DFT results

We ran MS0 on ordered Mg0.5Cd0.5AgScTe3 (P1, No. 1) and found that its energy of mixing from MgAgScTe3 and CdAgScTe3 in the Cm structure is 0.075 meV/atom.